Computed values

Calculations on Ac5Nd3O12 (#156) with r²SCAN yield a shear elastic modulus of 37 GPa and an E-modulus of 101 GPa.
Calculations on Bi8ZnNi3Mn16 (#89) with r²SCAN yield a shear elastic modulus of 31 GPa and an E-modulus of 79 GPa.
With r2SCAN+rVV10, we obtain for Ir4Ba5As4Br2F4 (#139) a shear elastic modulus of 38 GPa and an E-modulus of 96 GPa.
Calculations on K2ReO3 (Immm) with GGA-PBEsol yield a shear elastic modulus of 27 GPa and an E-modulus of 69 GPa.
With r²SCAN, we obtain for Heusler MnPd2Ge a shear elastic modulus of 23 GPa and an E-modulus of 66 GPa.
With r²SCAN, we obtain for AlZnAsTe (#113) a shear elastic modulus of 33 GPa and an E-modulus of 84 GPa.
Calculations on SnCaK2Cl6 (#14) with r2SCAN+rVV10 yield a shear elastic modulus of 10 GPa and an E-modulus of 26 GPa.
With r²SCAN, we obtain for Sc2Hf5Nb3C10 (R-3m) a shear elastic modulus of 193 GPa and an E-modulus of 459 GPa.
Calculations on SnZr4Hf6O21 (#2) with r²SCAN yield a shear elastic modulus of 79 GPa and an E-modulus of 206 GPa.
With r²SCAN, we obtain for Nb2HfCa2Cs2O10 (#14) a shear elastic modulus of 39 GPa and an E-modulus of 96 GPa.
Calculations on Nb3O4N2 (#86) with r²SCAN yield a shear elastic modulus of 99 GPa and an E-modulus of 256 GPa.
Calculations on Ti2Mn3Ge (P63/mmc) with r²SCAN yield a shear elastic modulus of 92 GPa and an E-modulus of 209 GPa.